DFT results

compound	symmetry	system	observed	functional	remark	electron affinity [eV]
LaSbTe	P4/nmm	(100)-oriented surface, 8.8 Å film	-	PBEsol	-	4.16
InGaP2	Pmn21	(100) surface, 6.0 Å film	-	PBEsol	-	4.45
monoclinic ZrO2	P21/c	(010) surface, 5.2 Å film	ZrO2 (phase not stated): electron affinity 2.4 eV	PBEsol	-	1.60
1T-HfS2	P-3m1	sheet, 3 layers	-	vdW-DF2	-	5.39
ordered In$_{0.5}$Al$_{0.5}$N	R3m	(11$\bar{2}$0)-oriented surface, 9.9 Å film	-	PBEsol	-	4.36
IrNa$_4$O$_4$	I4/m	(001)-oriented surface, 9.5 Å film	-	PBE	doubtful	3.31
2H-MnBaO$_3$	P6$_3$/mmc	(11$\bar{2}$0)-oriented surface, 5.8 Å film	-	PBEsol	not the ground state	3.53
alpha-cristobalite-like CO2	P41212	(100) surface, 8.0 Å film	-	PBE0@PBE	-	2.55
cubic Ag$_2$O	Pn$\bar{3}$m	(111)-oriented surface, 5.4 Å film	-	r2SCAN	-	4.49
WO2F2	Cmcm	sheet, 3 layers	-	rev-vdW-DF2	-	6.56
NaNCO	R3m	(11$\bar{2}$0)-oriented surface, 5.2 Å film	-	LDA	-	1.81
ordered MgS$_{0.8}$Te$_{0.2}$	R$\bar{3}$m	(11$\bar{2}$0)-oriented surface, 7.5 Å film	-	RPBE	-	3.16
GeSi$_2$N$_4$	P2$_1$/m	(010)-oriented surface, 5.9 Å film	-	r2SCAN	-	4.38
AlN	-	thin (10$\bar{1}$0)-oriented layer, about 8 Å thick, with Sc for the outermost Al	-	PBE	-	1.97
PbSiGe$_2$	R3m	(11$\bar{2}$0)-oriented surface, 4.2 Å film	-	PBEsol	-	4.43
MgS$_2$	R$\bar{3}$m	(11$\bar{2}$0)-oriented surface, 5.9 Å film	-	PBEsol	-	3.77
InSb	-	thin (110)-oriented layer, about 11 Å thick, with P for the outermost Sb	-	PBE0@PBE	-	3.93
zinc-blende BN	-	(110)-oriented surface, 5.1 Å film	BN (cubic, F-43m): electron affinity -0.3 eV	LDA	-	4.34
half-Heusler CoZrSb	-	(110)-oriented surface, 8.6 Å film	-	r2SCAN	-	3.87
ordered AlAs$_{0.5}$Sb$_{0.5}$	R3m	(11$\bar{2}$0)-oriented surface, 6.3 Å film	-	HSE06	-	5.01
rhombohedral Al$_4$C$_3$	-	(11$\bar{2}$0)-oriented surface, 8.3 Å film	-	rev-vdW-DF2	-	4.00
ZnCd$_2$STe$_2$	Imm2	(010)-oriented surface, 8.6 Å film	-	PBE0@PBE	-	3.40
tetragonal BaO$_2$	-	(110)-oriented surface, 16.0 Å film	-	WC	-	1.03
orthorhombic tridymite (SiO$_2$)	C222$_1$	(110)-oriented surface, 4.4 Å film	SiO2 (phase not stated): electron affinity 0.9 eV	PBE+D3(BJ)	-	3.06